Computed values

When Laves phase Bi₂Rb is calculated with DFT (PBEsol), the bulk elastic modulus is 34 GPa.
When ZnAg₄Sc₅ (P4/mmm) is calculated with r2SCAN+D3(BJ), the density of electronic states g(E) within roughly 0.2 eV on either side of the Fermi level is 0.734 states/eV per atom.
We ran HSE06 hybrid DFT on FeTaAs (P6̄2m) (remark: doubtful: it relaxed to a cell whose proportions differ from the given one's by over 8%) and found that its lowest q = 0 optical phonon frequency ν_opt (minus sign if imaginary) is 65.66 cm⁻¹.
We ran r2SCAN meta-GGA on Ti₂Sr₂O₅ (Pmmm) (constrained to the Ba₂Ti₂O₅ lattice) and found that its density of electronic states g(E) within roughly 0.2 eV on either side of the Fermi level is 0.283 states/eV per atom and its maximum local spin moment is 0.324 Bohr magnetons.
When MgGeF₆ (P3̄1c) is calculated with r2SCAN meta-GGA, the median photon energy of the optical transitions is 16.14 eV.
When Cr₂Y₂C₃ (C2/m) is calculated with AM05, the density of electronic states g(E) within roughly 0.2 eV on either side of the Fermi level is 0.661 states/eV per atom.
When Ni₂PdHfSi₄ (Pm) is calculated with DFT (PBEsol), the density of electronic states g(E) within roughly 0.2 eV on either side of the Fermi level is 0.434 states/eV per atom.
When V₅Te₂ (I4/mmm) is calculated with DFT-LDA, the calculated energy gap is 0.00 eV.
We ran HSE06 hybrid DFT on CoFeLa₆C₈ (P1̄) and found that its formation enthalpy is -0.16 eV/atom.
When ordered Sn₀.₅GeSi₁.₅N₄ (Cc) is calculated with DFT (PBEsol) (remark: doubtful), the mh* (harmonic average over directions) is 1.377 mₑ.
We ran AM05 on AgCu4In3 (P3m1) and found that its density of electronic states g(E) within roughly 0.2 eV on either side of the Fermi level is 0.334 states/eV per atom.
We ran MACE-MPA-0 (machine-learned potential) on MnCrSc₂CSi₂ (Cm) (ordered, space group Cm, 100% unlike pairs) and found that its V/N is 14.2 Å3/atom.
When AuGdOS (Cmme) is calculated with HSE06 hybrid DFT, the net magnetic moment μ is 1.75 μB per atom.
We ran r2SCAN meta-GGA on Co2PdPtFe8 (C2/m) and found that its polycrystalline longitudinal sound velocity is 5.184 km/s, its transverse wave speed cT in a polycrystalline solid is 2.447 km/s and its Debye temperature from elastic wave velocities is 354.1 K.
When MoPbSe₃Te (Pm) is calculated with r2SCAN+rVV10, the average nearest-neighbor distance at the 6-coordinate Pb site is 3.017 Å.
We ran DFT (PBEsol) on CuSrSeF (P4/nmm) (constrained to the SrCuSF lattice) and found that its lowest q = 0 optical phonon frequency ν_opt (minus sign if imaginary) is 70.39 cm⁻¹, its orientationally averaged electronic relative permittivity εr,∞ is 6.141 and its zero-frequency electronic refractive index (directional average) is 2.478.
When CaSiBr₆ (R3̄) is calculated with HSE06 hybrid DFT, the calculated Eg^dir is 3.315 eV.
When S (C2/m) (at p = 4 GPa) is calculated with r2SCAN+D3(BJ), the distance from S to its farthest first-shell neighbor is 1.868 Å and the volume change is -14.91 %.
When SnHfO₄ (I4̄m2) is calculated with DFT (PBEsol), the formation enthalpy is -2.62 eV/atom.
When TiIr2B4 (Immm) is calculated with DFT (PBEsol), the density of electronic states g(E) within roughly 0.2 eV on either side of the Fermi level is 0.328 states/eV per atom.
When Sn₂SiSSe₅ (P3m1) (constrained to the Sn₂GeSSe₅ lattice) is calculated with rVV10, the calculated energy gap is 0.00 eV.
When ordered In₁.₇₅Al₀.₂₅NP (P3m1) is calculated with PET-OMat-S (machine-learned potential), the V/N is 20.3 Å3/atom.
When Mg₂Co₃Ti₂ (R3m) is calculated with N12, the net magnetic moment μ is 0.31 μB per atom.
When Sr4Ga6O12S (I-43m) is calculated with SevenNet-l3i5 (machine-learned potential), the lowest q = 0 optical phonon frequency ν_opt (minus sign if imaginary) is 27.70 cm⁻¹.